Task: estimate the WC result for NbCu3 (Pm-3m).
Answer: electronic density of states near the Fermi level (within about 0.2 eV) 1.753 states/eV per atom and average Fermi velocity 2.023 10⁵ m/s

Q: What does HSE06 give for rhombohedral BGa4P4Sb (R3m, no. 160) (under 9 GPa)?
A: The electronic density of states near the Fermi level (within about 0.2 eV) is 0.089 states/eV per atom.

Q: What does r2SCAN give for orthorhombic Ga2PbSnSr3 (Imm2, no. 44) (same cell size and shape as Sr3Ga2SnGe)?
A: The electronic density of states near the Fermi level (within about 0.2 eV) is 0.259 states/eV per atom.

Q: What does r2SCAN+SOC give for orthorhombic AlMoN2Ti2 (Imm2, no. 44)?
A: The electronic density of states near the Fermi level (within about 0.2 eV) is 0.632 states/eV per atom.